Simulation summary

When Al3PtNiCoZr3 in P-6 is calculated with DFT (r2SCAN), the Vzz at the Al nucleus is 0.92 ×10²¹ V/m², the η of the EFG at Al is 0.43, the magnitude of e²qQ/h at the Al site is 3.26 MHz and the highest nuclear quadrupole resonance frequency of aluminum is 0.944 MHz.
We ran r2SCAN+U+rVV10 on WKCl6 in C2/c and found that its Vzz at the K nucleus is 0.56 ×10²¹ V/m², its η of the EFG at K is 0.54, its magnitude of e²qQ/h at the K site is 0.819 MHz, its highest nuclear quadrupole resonance frequency of potassium is 0.429 MHz, its Vzz at the W nucleus is 27.2 ×10²¹ V/m² and its η of the EFG at W is 0.63.
When Al9Ca2Ba in R-3m is calculated with DFT (r2SCAN), the Vzz at the Ba nucleus is 2.39 ×10²¹ V/m², the η of the EFG at Ba is 0.00, the magnitude of e²qQ/h at the Ba site is 13.7 MHz, the highest nuclear quadrupole resonance frequency of barium is 6.83 MHz, the Vzz at the Ca nucleus is 0.38 ×10²¹ V/m² and the η of the EFG at Ca is 0.00.
When In3ZnMg4 in P4/mmm is calculated with DFT (r2SCAN), the Vzz at the Zn nucleus is -0.33 ×10²¹ V/m², the η of the EFG at Zn is 0.00, the magnitude of e²qQ/h at the Zn site is 0.972 MHz and the highest nuclear quadrupole resonance frequency of zinc is 0.292 MHz.
We ran DFT (r2SCAN) on Ag2Au5Zn3 in C2/c and found that its Vzz at the Ag nucleus is -3.12 ×10²¹ V/m² and its η of the EFG at Ag is 0.88.
We ran DFT (r2SCAN) on Rb3AsF7 in P4/mbm and found that its Vzz at the As nucleus is 0.91 ×10²¹ V/m², its η of the EFG at As is 0.36, its magnitude of e²qQ/h at the As site is 6.81 MHz and its highest nuclear quadrupole resonance frequency of arsenic is 3.47 MHz.
When BiPdRh in P4/nmm is calculated with DFT (r2SCAN), the Vzz at the Rh nucleus is 1.48 ×10²¹ V/m², the η of the EFG at Rh is 0.00, the Vzz at the Pd nucleus is -4.09 ×10²¹ V/m², the η of the EFG at Pd is 0.00, the magnitude of e²qQ/h at the Pd site is 65.3 MHz and the highest nuclear quadrupole resonance frequency of palladium is 19.6 MHz.
We ran r2SCAN+rVV10 on ThK2GeTe4 in P2/m and found that its Vzz at the Th nucleus is -13.5 ×10²¹ V/m², its η of the EFG at Th is 0.51, its magnitude of e²qQ/h at the Th site is 1012 MHz, its highest nuclear quadrupole resonance frequency of thorium is 290 MHz, its Vzz at the Ge nucleus is 2.78 ×10²¹ V/m² and its η of the EFG at Ge is 0.18.